First-principles data

Q: What does MACE-MPA-0 (machine-learned potential) give for tetragonal Pb2IrO4 in I4/mmm, no. 139?
A: The V/N is 14.5 Å³ per atom.

Q: What does DFT-PBEsol give for tetragonal Sr2HgSn in P4/mmm, no. 123 (P4/mmm order with 67% unlike pairs)?
A: The V/N is 31.3 Å³ per atom.

Task: estimate the PET-OMat-S (machine-learned potential) result for BaCaPb in Pnma (at 3 GPa).
Answer: V/N 35.9 Å³ per atom

Task: estimate the PET-MAD-S 1.6 (machine-learned potential) result for triclinic SrAs2Se3S in P1, no. 1 (P1 order with 36% unlike pairs).
Answer: V/N 29.5 Å³ per atom

Task: estimate the DFT-r2SCAN result for orthorhombic Sr4Ga3Ge in Pmm2, no. 25.
Answer: V/N 30.6 Å³ per atom

Task: estimate the DFT-PBEsol result for trigonal MgTiF6 (magnesium fluorotitanate) in P-31c, no. 163.
Answer: V/N 12.4 Å³ per atom

Q: What does SevenNet-0 (machine-learned potential) give for tetragonal Nb8Cd in I4/mmm, no. 139?
A: The V/N is 18.8 Å³ per atom.

Q: What does DFT-r2SCAN give for orthorhombic V3Cu in Cmmm, no. 65?
A: The V/N is 12.8 Å³ per atom.

Task: estimate the DFT-PBEsol result for hexagonal SrPtNi4 in P-6m2, no. 187.
Answer: V/N 14.9 Å³ per atom

Q: What does PET-OMat-S (machine-learned potential) give for tetragonal Nb7Ru in I4/mmm, no. 139?
A: The V/N is 17.7 Å³ per atom.

Task: estimate the DFT-r2SCAN result for tetragonal Zr6Co4AgAu in I4/mmm, no. 139 (+1% uniaxial strain along [001]).
Answer: V/N 17.2 Å³ per atom

Task: estimate the PBEsol+D3(BJ) result for tetragonal GaBAs2 in P-4m2, no. 115.
Answer: V/N 17.5 Å³ per atom